Simulation summary

compound & method & shortest adsorbate-to-substrate C–Ru bond distance [angstrom] & shortest adsorbate-to-substrate H–Ru bond distance [angstrom] & d_max(C-H) within the adsorbate [angstrom] & C–C bond length in the adsorbate [angstrom] \\
\hline
C2H5 adsorbed on the Ru(0001) surface & rev-vdW-DF2 & 2.18 & 1.96 & 1.16 & 1.54 \\